DFT results

Formula & Space group & System & Functional & Result \\
\hline
Ba2N2H & C2/c & +2% biaxial strain in the (001) plane & DFT-LDA & average DOS within approximately ±0.2 eV of the Fermi level 0.424 states/eV per atom \\
Al8C2S7O & Cm & - & DFT (PBEsol) & max. Γ phonon freq. (computed cell) 746.6 cm-1 \\